MACE-MPA-0 (machine-learned potential) run on In2Te (space group P-3m1) finished: formation energy = -0.2 eV atom⁻¹ [experimental value: In2Te (phase not stated): formation enthalpy = -19 kcal/mol (298 K)]
HSE06 run on intermetallic MoRh3Ga2 (space group #123) finished: formation energy = -0.7 eV atom⁻¹
LDA run on Ga4AlAs5 (space group R3m) (remark: doubtful: it includes the strain energy of another functional's geometry) finished: formation energy = -0.3 eV atom⁻¹
PET-OMat-S (machine-learned potential) run on Hg5 S1 Se4 (space group #160) finished: formation energy = -0.2 eV atom⁻¹
r2SCAN run on As1 Ga4 Sb3 (space group #115) finished: formation energy = -0.3 eV atom⁻¹
PET-OMat-S (machine-learned potential) run on B1 Cu2 Ga1 S4 (space group #82) finished: formation energy = -0.5 eV atom⁻¹
r2SCAN+SOC run on intermetallic NbLiCu4 (space group #216) finished: formation energy = 0.1 eV atom⁻¹
BEEF-vdW run on Mg2CdZn2O5 (space group R-3m) finished: formation energy = -1.8 eV atom⁻¹